Formula	Space group	Case	Theory	Result
In4AlP5	Cm	-2.25% uniaxial strain along [010]	DFT (PBEsol)	a-axis lattice constant 13.61 Å; cell parameter along the b axis 4.006 Å; lattice parameter c 10.07 Å; ρ 4.428 g/cm^3; average distance from each atom to its closest neighbor 2.464 Å; shortest bond length from P to its first coordination sphere 2.369 Å
InGaAlN3	P3m1	-0.75% biaxial strain in the (0001) plane	DFT (PBEsol)	a-axis lattice constant 3.241 Å; lattice parameter c 16.15 Å; ρ 5.730 g/cm^3; average distance from each atom to its closest neighbor 1.943 Å; shortest bond length from Ga to its first coordination sphere 1.920 Å; maximum first-shell Ga–neighbour separation r_max 1.978 Å
LuSc2CoSi3	C2/m	-	DFT (PBE)	a-axis lattice constant 9.974 Å; cell parameter along the b axis 4.036 Å; lattice parameter c 12.92 Å; cell angle beta (conventional cell) 111.3 deg
BaLa3Sb3S	P-6m2	at 1.5 GPa	DFT (PBE)	a-axis lattice constant 5.451 Å; lattice parameter c 12.03 Å; ρ 5.105 g/cm^3; average distance from each atom to its closest neighbor 3.024 Å; shortest bond length from S to its first coordination sphere 2.816 Å; maximum first-shell S–neighbour separation r_max 3.147 Å
RbCo2Ta3O10	P4/mmm	-	PBE+U	a-axis lattice constant 3.948 Å; lattice parameter c 15.04 Å
RuNi2Cu2	C2/m	+3% biaxial strain in the (100) plane	DFT (PBEsol)	a-axis lattice constant 8.022 Å; cell parameter along the b axis 3.653 Å; lattice parameter c 5.830 Å; ρ 9.811 g/cm^3; average distance from each atom to its closest neighbor 2.466 Å; shortest bond length from Ni to its first coordination sphere 2.485 Å
HfZrSe2Te2	-	two-dimensional crystal, -2% uniaxial strain along a shortest lattice vector	DFT (PBE)	a-axis lattice constant 3.752 Å; cell parameter along the b axis 6.762 Å; average distance from each atom to its closest neighbor 2.759 Å; thickness between the outermost atoms 3.779 Å; shortest bond length from Te to its first coordination sphere 2.905 Å; maximum first-shell Te–neighbour separation r_max 2.913 Å
In4GaP5	Cm	-3% biaxial strain in the (010) plane	DFT (LDA)	a-axis lattice constant 13.06 Å; cell parameter along the b axis 4.154 Å; lattice parameter c 9.656 Å; ρ 4.976 g/cm^3; average distance from each atom to its closest neighbor 2.417 Å; shortest bond length from In to its first coordination sphere 2.476 Å